With HSE06 ΔSCF on r2SCAN+rVV10 geometries, we obtain for a surface Al atom (bonded to 3 O, and to Cl of the adsorbate; 0.2 Å above the adsorbate-free surface's top heavy atom; one of 2 alike) beside intact adsorbed Si2Cl6 on bare α-Al2O3(0001) (coverage 0.73 per nm²) (remark: its lab check passed, but had no case like this; its calibration, in a metal, may not carry over; at best metastable, as a reacted form is lower) an Al 2p3/2 core-electron binding energy (CEBE) from the adsorbate-free substrate's vacuum level on a scale anchored to one measured line of 78.79 eV.